Calculations on intermetallic TiAl (space group Pnma) with PET-OMAD-S (machine-learned potential) yield an elastic Debye temperature of 547.3 K.
Calculations on the lithium iridium selenide LiIrSe₂ (space group P3̄m1) with GGA-PBEsol yield an elastic Debye temperature of 279.1 K.
Calculations on the zirconium carbide Zr₃C₂ (space group C2/m) with GGA-PBEsol yield an elastic Debye temperature of 552.4 K.
Calculations on Mg₂Cd₄SeTe₅ (space group P3m1) with GGA-PBEsol yield an elastic Debye temperature of 169.1 K.
Calculations on InGaAlBAs₂N₂ (space group P1) with PET-MAD-S 1.6 (machine-learned potential) yield an elastic Debye temperature of 374.1 K.
With GGA-PBEsol, we obtain for LaIn2BiTe3S (space group Pm) an elastic Debye temperature of 147.0 K.
Calculations on intermetallic Sr₂BaCd (space group P4mm) with GGA-PBEsol yield an elastic Debye temperature of 151.2 K.
Calculations on Mg6SSe5 (space group C2/m) with GGA-PBEsol yield an elastic Debye temperature of 411.2 K.